Crystal	System	Theory	Remark	Core-level O 1s binding energy (from the vacuum level of the adsorbate-free surface, calibrated to one measured line) [eV]	Core-level O 1s binding-energy shift (relative to the substrate's own line) [eV]
(101)-oriented α-cristobalite SiO₂ with a single-silanol surface concentration of 4.9 × 10¹⁴ cm⁻²	O atom (bonded to C and Ga; accepting 2 H bonds from O) of intact adsorbed GaMe2(OiPr), areal coverage of 0.61 per square nanometer	PBEsol ΔSCF on r2SCAN+rVV10 geometries	its lab check passed, but had no case like this	536.96	-0.98